Simulation summary

1. vacancy on a Si site near the interface of pseudomorphic Si on Si0.75Ge0.25(001), 7.4 Å on the Si side of interface 1, site bonded to 4 Si atoms: DFT-HSE06 (remark: one site in one model; shallow levels aren't counted) stable charge with the Fermi level at the VBM of Si0.75Ge0.25 0.00 e, stable charge with the Fermi level at the CBM of Si0.75Ge0.25 -2 e
2. N on Si's site near the interface of SiO2 on Si0.75Ge0.25(001) strained to Si, at a depth of 8.1 Å in the Si0.75Ge0.25 from interface 1: DFT-r2SCAN (remark: one site in one model; shallow levels aren't counted) stable charge with the Fermi level at the VBM of Si0.75Ge0.25 0.00 e, stable charge with the Fermi level at the CBM of Si0.75Ge0.25 -1 e